DFT results

orthorhombic yttrium niobium oxide Y3NbO7 (C2221, orthorhombic)
functional: MACE-MPA-0+D3(BJ) (machine-learned potential)
Hill shear modulus: 75.66 GPa
polycrystalline Young's modulus (Hill): 192.5 GPa
frequency of the highest optical mode at Γ in the computed cell: 816.2 cm-1
Poisson's ratio (Voigt–Reuss–Hill average): 0.272
isotropic aggregate VP: 6.770 km/s
S-wave velocity of the polycrystalline material: 3.787 km/s
experiment: Y3NbO7 (Fm-3m): Young's modulus = 236 GPa

tetragonal RhNiCu4 intermetallic (P4/mmm, tetragonal), (110) surface plane, 5.4 Å slab
functional: mBEEF
net magnetization: 0.25 μ_B/atom

Ca2MgRuO6 (C2/m)
functional: HSE12
maximum local spin moment: 1.269 μB

orthorhombic VRh2Pt intermetallic (Ama2, orthorhombic)
functional: PBEsol
Debye temperature ΘD from the average sound velocity: 429.6 K

tetragonal LaRhNiGa2 intermetallic (P4/nmm, tetragonal)
functional: BEEF-vdW
density of states N(E) averaged over approximately EF ± 0.2 eV: 0.591 states/eV per atom

tetragonal YRhNiB2C (I-4m2, tetragonal), neutral Rh on the Ni site (Rh(Ni)), 30-atom simulation cell
functional: r²SCAN
mean outward displacement of first-shell atoms from the defect site: 0.015 Å
largest host-atom relaxation distance: 0.078 Å

(11-20)-oriented hexagonal ordered Ba0.75Ca0.25 surface (P-6m2, hexagonal), 4.2 Å slab
functional: PBEsol
calculated bandgap: 0.00 eV

trigonal platinum nickel germanide Pt3Ni4Ge4 (P3m1, trigonal), substitutional Pd impurity at the Pt site (Pd(Pt)) (14-fold site), 1/9 substitution
functional: r²SCAN+rVV10
density of states N(E) averaged over approximately EF ± 0.4 eV: 0.436 states/eV per atom